crystal & space group & case & method & surface formation energy [J/m²] \\
\hline
InZnY$_2$ & Fm$\bar{3}$m & (110) facet, 7.7 Å thick & DFT-r2SCAN & 1.06 \\